When V_O + Cl near the interface of a-SiO2 on a-InGaZnO4 (model 2) (at a depth of 0.5 Å in amorphous InGaZnO4 from interface 1) is calculated with HISS (remark: one site in one model; includes a wider rearrangement of the stack; a lower structure may be missing; not checked against measurements), the binding energy (positive if bound) relative to a free Cl atom (Fermi level at the VBM of amorphous InGaZnO4) is 0.61 eV and the binding energy (positive if bound) relative to a free Cl atom (Fermi level at mid-gap of amorphous InGaZnO4) is 2.38 eV. We ran harmonic transition-state theory on r2SCAN+rVV10//rev-vdW-DF2 on H atom transfer from adsorbed CHNH2 to the Al-terminated θ-CuAl2(001) surface, leaving CNH2* (remark: the same calculation in rev-vdW-DF2 missed its lab check on barriers) and found that its log10 of the forward rate constant in s⁻¹ (200 °C) is -4.6, its log10 of the forward rate constant in s⁻¹ (300 °C) is -1.3, its log10 of the forward rate constant in s⁻¹ (400 °C) is 1.0 and its log10 of the backward rate constant in s⁻¹ (300 °C, per site at unit coverages) is 10.2. We ran r2SCAN on r2SCAN+rVV10 geometries on a free-standing (110) film of 6 cation layers cut from α-PbO2-type (Pbcn) TiO2 (indexed on a 4.5 × 5.5 × 4.9 Å cell, bare) (remark: not checked against measurements) and found that its surface energy (mean of both faces) is 1.19 J/m2 and its magnitude of the difference between its faces' vacuum levels is 0.01 eV. When the gas-phase dissociative electron attachment e⁻ + TiF3(NMe2) → TiF2(NMe2) + F⁻ is calculated with r2SCAN-D4//ωB97X-D3(BJ) (remark: not checked against measurements), the thermochemical threshold energy at 0 K is 2.78 eV. We ran HSE06 ΔSCF on an O atom (bonded to 2 Si at 1.55 to 1.68 Å with an angle of 146°; 2.4 Å from the defect's centre; 6.4 Å into the amorphous SiO2 from the interface) at an O vacancy (charge +2; 5.9 Å into the amorphous SiO2 from the interface) in a stack of amorphous Al2O3 on amorphous SiO2 (remark: atoms' shifts narrowly missed their lab check; one small model of the interface) and found that its core-level O 1s binding-energy shift (relative to the same atom without the defect) is 3.35 eV. When the aqueous cleavage of the Si-O bond of Si(OSiH3)2F-OSiH3 (a cluster model of SiO2) by F⁻ with NH4⁺ (3 further explicit waters, etchant at 1 mol/L, its parts already together, associative path) is calculated with PBE0-D3(BJ)/SMD//B3LYP-D4 (remark: this method missed its lab check), the Gibbs energy barrier at 25 °C (largest rise from the reactants or any minimum reached first) is 76.0 kJ/mol and the log10 of the Eyring rate per bond in s⁻¹ (25 °C, 1 mol/L of preassociated etchant) is -0.5. When the gas-phase ion-pair formation e⁻ + Me-amd → CH3NC(CH3)NCH2⁺ + H⁻ + e⁻ (parent molecule: the neutral radical of the N,N'-dimethylacetamidinato ligand) is calculated with r2SCAN-D4//ωB97X-D3(BJ) (remark: not checked against measurements), the thermochemical threshold energy at 0 K is 9.27 eV. We ran ωB97M-V//ωB97X-D3(BJ) on the gas-phase dissociative electron attachment e⁻ + AlH2(tBu) → AlH(tBu)⁻ + H (remark: not checked against measurements) and found that its thermochemical threshold energy at 0 K is 2.45 eV. When gaseous SbHBr2 (name: dibromohydridoantimony) is calculated with r2SCAN-D4//ωB97X-D3(BJ) (remark: not checked against measurements), the vertical ionization energy is 9.45 eV, the adiabatic ionization energy (the cation is rearranged) is 8.99 eV, the vertical electron affinity is 0.60 eV, the adiabatic electron affinity is 2.05 eV and the anion vertical detachment energy is 3.47 eV. We ran HSE on F on O's site in amorphous In-Ga-Zn oxide (In:Ga:Zn = 3:1:1) (mean over sites) (remark: a learned potential made the glass; not checked against measurements; the sites that gave a value needn't be typical) and found that its reaction energy of filling the O vacancy (negative if favourable) (from ½F2, charge 0 when empty and +1 when filled, Fermi level at the conduction band minimum) is -4.67 eV and its reaction energy of filling the O vacancy (negative if favourable) (from ½F2, charge +2 when empty and +1 when filled, Fermi level at the conduction band minimum) is -4.15 eV. When the reaction CoCp2* → Co(cyclo[CCHCHCHCH])(Cp)* + H* on Co(0001) is calculated with RPBE//rev-vdW-DF2 (remark: it probably has a faster way to split), the activation barrier from the adsorbed reactant is 0.69 eV and the energy of the transition state relative to the gas-phase reactant is 0.56 eV. We ran HSE06 on r2SCAN+rVV10 geometries on P42/nmc tetragonal ZrO2 containing 3.12% yttrium and 3.12% tantalum on the metal sites (fully relaxed, single Zr30YTaO64 SQS) (remark: the same calculation in r2SCAN+rVV10 missed its lab check) and found that its energy relative to the polar Pca21 phase is 29.1 meV per formula unit. When tin hopping between interstitial positions in tetragonal hafnium silicate (I4_1/amd) (path: the lowest for long-range travel along one line, charge +4) is calculated with HSE (remark: a rival form or path lies close; not checked against measurements), the lowest principal value of the saddle's elastic dipole less the ground state's orientation average (positive if it expands the crystal) is -12.3 eV, the middle principal value of the saddle's elastic dipole less the ground state's orientation average (positive if it expands the crystal) is -1.0 eV and the highest principal value of the saddle's elastic dipole less the ground state's orientation average (positive if it expands the crystal) is 12.2 eV. We ran B3LYP-D4/C-PCM on the third transition state in the aqueous cleavage of the Si-N bond of SiF-NH at a corner of the cage Si4(NH)6, whose other corners bear H (a cluster model of silicon nitride) by water (helped by H3PO4) (3 further explicit waters, etchant at 1 mol/L, associative path; at this point: H transfer) and found that its Si-N distance (bond to the leaving group) is 1.798 Å and its magnitude of the imaginary frequency is 770 cm-1. When the gas-phase ion-pair formation e⁻ + GeMe2I → GeMeI⁺ + CH3⁻ + e⁻ is calculated with PBE0-D3(BJ)//ωB97X-D3(BJ) (remark: not checked against measurements), the thermochemical threshold energy at 0 K is 10.20 eV. When the reaction C2H3O2* + H* → AcOH at a full inhibitor layer of acetic acid (bound by AcOH + NH2* → C2H3O2* + NH3; 4.3 per nm²) on amorphous Si3N4 with surface densities of 4.3 NH2 and 4.3 NH per nm² (1.16 nm² of surface per supercell) is calculated with transition-state theory on ωB97M-V//r2SCAN+rVV10 (remark: r2SCAN+rVV10 missed its lab check on layers' densities and losses; a higher saddle may lie on the way; its edge-sharing tetrahedra may be unusually reactive; one patch of a glass that a learned potential made; the saddle may be that of another motion; the slab has a lower form), the Arrhenius activation energy of the forward reaction (250 °C) is 2.20 eV, the log10 of the rate constant of the forward reaction in s⁻¹ (250 °C) is -8.7 and the log10 of the reverse rate constant in s⁻¹ (250 °C) is 11.1.